Simulation summary

At the LAK on r²SCAN geometries level, the nearest metal to an H on metal at an O vacancy holding one H (charge +1) in amorphous In-Zn oxide (In:Zn = 1:5) (remark: such values missed their lab check; a learned potential made the glass; some sites include a lasting rearrangement of the glass) shows a site-averaged magnitude of the ⁶⁷Zn NMR quadrupolar coupling C_Q (18 such Zn sites) of 16.3 MHz, a 18-site minimum of the magnitude of C_Q = eQV_zz/h for Zn-67 where the atom in question is Zn of 7.5 MHz, a greatest magnitude of C_Q = e²qQ/h for ⁶⁷Zn among 18 sites where the species is Zn of 26.1 MHz and a SD (1σ) of abs(C_Q) for ⁶⁷Zn over 18 Zn sites of 5.0 MHz.
According to DFT-r2SCAN, InAs (F-43m) with a substitutional lead concentration of 1.1×10²¹ cm⁻³ (6.25% of the indium sublattice) (periodic array of neutral dopants, at the undoped r2SCAN+rVV10 lattice, no spin-orbit coupling) (remark: not checked against measurements; the doped cell's gap is inverted; its carriers are neither clearly free nor bound) has a change in VBM energy due to doping, with the host atom cores as reference of -0.025 eV, a valence-band-edge spectral weight after doping of 99 %, a Pb contribution to the valence band maximum of 1.3 %, a valence-band-edge spin splitting ΔE_v (minority − majority) of 0.019 eV, an E_C(doped) − E_C(undoped) with the host cores aligned of -0.228 eV and a band-unfolding weight of the CBM state of 89 %.
At the r²SCAN-D4//rev-vdW-DF2 level, the sublimation 1/4 Zn4(C7H14NO2)4(Me)4(s) → ZnC8H17NO2(g) (C7H14NO2 has SMILES CC(C)N(C(=O)[O-])C(C)C) (molecular crystal, space group P41, 4 formula units per primitive cell) (remark: the same calculation in rev-vdW-DF2 missed its lab check on differences between like compounds) shows a static-lattice sublimation energy of 137.6 kJ/mol and a sublimation enthalpy at 298 K, estimated as the static lattice energy magnitude minus 2RT of 132.6 kJ/mol.
According to HSE06 on r²SCAN geometries, an O atom (bonded to 2 Ga and 1 Zn at 1.83 to 2.01 Å) in a-GaZnO (Ga:Zn = 5:1) (defect-free, quenched sample 3) (remark: such values missed their lab check; a learned potential made the glass) has a ¹⁷O C_Q of 4.59 MHz.